Simulation summary

formula  functional  remark  result
IrCl(CO)2* ⟶ Ir(CO)2* + Cl* at the Si-terminated (011) facet of IrSi (lattice constants b < a < c)  harmonic transition-state theory on rev-vdW-DF2  this method missed its lab check on barriers  decadic logarithm of the forward rate coefficient in s⁻¹ at 200 °C 6.3; decadic logarithm of the forward rate coefficient in s⁻¹ at 300 °C 7.4; decadic logarithm of the forward rate coefficient in s⁻¹ at 400 °C 8.2; log10 of the reverse reaction rate per site in s⁻¹ at unit coverages and 300 °C 0.6
the reaction OH* → H* + O* on Rh(111)  harmonic transition-state theory on rev-vdW-DF2  this method missed its lab check on barriers  decadic logarithm of the forward rate coefficient in s⁻¹ at 200 °C 4.3; decadic logarithm of the forward rate coefficient in s⁻¹ at 300 °C 5.8; decadic logarithm of the forward rate coefficient in s⁻¹ at 400 °C 6.9; log10 of the reverse reaction rate per site in s⁻¹ at unit coverages and 300 °C 2.9
cyclo[CH(O)CH2CH2CHCHCH2CH2CH]_ad + O_ad → cyclo[CCH2CH2CHCH(O)CH2CH2CH]_ad + OH_ad on the (211) surface of Ir  harmonic transition-state theory on optB88-vdW//rev-vdW-DF2  the same calculation in rev-vdW-DF2 missed its lab check on barriers; a lower path, on which other bonds change too, may exist  log10 of the forward rate constant in s⁻¹ at 200 °C, per site at unit coverages -3.4; log10 of the forward rate constant in s⁻¹ at 300 °C, per site at unit coverages -0.3; log10 of the forward rate constant in s⁻¹ at 400 °C, per site at unit coverages 1.9; log10 of the reverse reaction rate per site in s⁻¹ at unit coverages and 300 °C -3.3
surface reaction CH3CHCH2_ads → CH3CHCH_ads + H_ads on RhAl(110), Al/Rh termination  harmonic transition-state theory on RPBE//rev-vdW-DF2  -  decadic logarithm of the forward rate coefficient in s⁻¹ at 200 °C 6.7; decadic logarithm of the forward rate coefficient in s⁻¹ at 300 °C 7.8; decadic logarithm of the forward rate coefficient in s⁻¹ at 400 °C 8.5; log10 of the reverse reaction rate per site in s⁻¹ at unit coverages and 300 °C 8.9; common logarithm of the reaction probability per molecule striking the surface from the gas at 300 °C -8.1
*SiFI3 → *SiI3 + *F on NiSi2(111) (Si-terminated)  harmonic transition-state theory on optB88-vdW//rev-vdW-DF2  the same calculation in rev-vdW-DF2 missed its lab check on barriers; the path may rise further; only an estimate, as no saddle converged  decadic logarithm of the forward rate coefficient in s⁻¹ at 200 °C 9.1; decadic logarithm of the forward rate coefficient in s⁻¹ at 300 °C 9.7; decadic logarithm of the forward rate coefficient in s⁻¹ at 400 °C 10.1; log10 of the reverse reaction rate per site in s⁻¹ at unit coverages and 300 °C 0.0; common logarithm of the reaction probability per molecule striking the surface from the gas at 300 °C -1.1
conversion of adsorbed CH3CH and adsorbed oxygen into adsorbed CH3C and adsorbed OH on Ru(10-11)  harmonic transition-state theory on r²SCAN+rVV10//rev-vdW-DF2  the same calculation in rev-vdW-DF2 missed its lab check on barriers  log10 of the forward rate constant in s⁻¹ at 200 °C, per site at unit coverages 3.5; log10 of the forward rate constant in s⁻¹ at 300 °C, per site at unit coverages 5.4; log10 of the forward rate constant in s⁻¹ at 400 °C, per site at unit coverages 6.6; log10 of the reverse reaction rate per site in s⁻¹ at unit coverages and 300 °C 1.4
MoNCl* + H* → MoN* + HCl* on the Mo/N-terminated β-Mo2N(001) surface  harmonic transition-state theory on r²SCAN+rVV10//rev-vdW-DF2  the same calculation in rev-vdW-DF2 missed its lab check on barriers; probably too high; only an estimate, as no saddle converged  log10 of the forward rate constant in s⁻¹ at 200 °C, per site at unit coverages -32.3; log10 of the forward rate constant in s⁻¹ at 300 °C, per site at unit coverages -24.2; log10 of the forward rate constant in s⁻¹ at 400 °C, per site at unit coverages -18.5; log10 of the reverse reaction rate per site in s⁻¹ at unit coverages and 300 °C -0.6
SiCH3(a) + H(a) → CH4(a) + Si(a) on Ni(111)  harmonic transition-state theory on rev-vdW-DF2  this method missed its lab check on barriers  log10 of the forward rate constant in s⁻¹ at 200 °C, per site at unit coverages -10.2; log10 of the forward rate constant in s⁻¹ at 300 °C, per site at unit coverages -6.1; log10 of the forward rate constant in s⁻¹ at 400 °C, per site at unit coverages -3.2; log10 of the reverse reaction rate per site in s⁻¹ at unit coverages and 300 °C -1.1